When the Ga PKA in InGaAs2 (CuAu-ordered zinc blende structure, bonded to 4 As, 144-atom cell at 0 K, kicked about 3° off [100], 51° from pointing at a bonded neighbour, on a line that passes 1.9 Å from the As atom 4.5 Å ahead, one trajectory after a recoil of 17.2 eV) is calculated with r²SCAN molecular dynamics, the displacement of the primary knock-on atom from its lattice site at 6.22 fs is 0.43 Å, the displacement of the primary knock-on atom from its lattice site at 7.89 fs is 0.54 Å, the displacement of the primary knock-on atom from its lattice site at 11.29 fs is 0.76 Å, the displacement of the primary knock-on atom from its lattice site at 18.45 fs is 1.21 Å, the displacement of the primary knock-on atom from its lattice site at 26.06 fs is 1.65 Å and the displacement of the primary knock-on atom from its lattice site at 39.85 fs is 2.44 Å. When the S PKA in WS2 (2H polytype, bonded to 3 W, 150-atom cell at 0 K, at r2SCAN+rVV10's lattice, kicked about 3° off [0001], 47° from pointing at a bonded neighbour, on a line that passes 0.2 Å from the S atom 3.1 Å ahead, one trajectory after a recoil of 35.7 eV) is calculated with r²SCAN molecular dynamics (remark: may be off, as a trajectory didn't conserve energy well), the displacement of the primary knock-on atom from its lattice site at 38.94 fs is 2.76 Å, the displacement of the primary knock-on atom from its lattice site at 59.87 fs is 3.58 Å, the displacement of the primary knock-on atom from its lattice site at 87.72 fs is 3.65 Å, the displacement of the primary knock-on atom from its lattice site at 132.47 fs is 2.45 Å, the displacement of the primary knock-on atom from its lattice site at 196.49 fs is 3.01 Å and the displacement of the primary knock-on atom from its lattice site at 296.44 fs is 4.70 Å.